DFT results

We ran HSE06 hybrid DFT on a film, in (100) orientation, of SrScIn (approximately 7 Å thick, indexed in the unit cell of the ordered structure) and found that its calculated energy band gap is 0.00 eV.

When the (100) surface of SrMg4 [I4/m] (10.8 Å film) is calculated with r2SCAN meta-GGA, the calculated energy band gap is 0.00 eV.

We ran r2SCAN+rVV10 on Hf4FePt [P4/mcc] and found that its calculated energy band gap is 0.00 eV.

When the (11-20) surface of YNi4Ga2Al [R-3m] (4.0 Å film) is calculated with HISS, the calculated energy band gap is 0.00 eV.

We ran HSE06 hybrid DFT on WPd2 [Immm] and found that its calculated energy band gap is 0.00 eV.

We ran r2SCAN+SOC on ZrAuGa [F-43m] and found that its calculated energy band gap is 0.66 eV.

When the (110) surface of Cd2SSe [I41/amd] (3.9 Å film) is calculated with r2SCAN meta-GGA, the calculated energy band gap is 1.37 eV.

We ran HSE06 hybrid DFT on Li4Sr2AsPH2 [Amm2] and found that its calculated energy band gap is 2.01 eV.

We ran HSE06 hybrid DFT on the (110) facet of MgCd2Te3 [Cmc2_1] (slab thickness = 13.5 Å) and found that its calculated energy band gap is 2.54 eV.

We ran r2SCAN+D3(BJ) on the (100) facet of Sc2In3 [P4/m] (slab thickness = 17.7 Å) and found that its calculated energy band gap is 0.00 eV.

We ran HSE06 hybrid DFT on the (110) surface of CoPt2Ge4 [C2/m] (9.5 Å film) and found that its calculated energy band gap is 0.00 eV.

We ran GW (G0W0@r2SCAN) on In5Ga3Te2Se4S2 [Pm] and found that its calculated energy band gap is 1.63 eV.

When the (010) surface of ScHfGe4 [Amm2] (3.8 Å film) is calculated with r2SCAN+SOC, the calculated energy band gap is 0.00 eV.

We ran HSE06 hybrid DFT on the (100) facet of K3VO4 [I-42m] (slab thickness = 5.6 Å) and found that its calculated energy band gap is 3.86 eV.

In experiments on Si0.5Ge0.5 (alloy, amorphous), the optical gap is 1.45 eV (film, hydrogenated a-Si,Ge:H, about 50 at.% Ge, glow discharge, Tauc plot). We ran HISS on SiGe [P4122] and found that its calculated energy band gap is 1.19 eV.

When the (010) surface of Zr2Ti3Si4 [P21/c] (13.5 Å film) is calculated with DFT-LDA, the calculated energy band gap is 0.00 eV.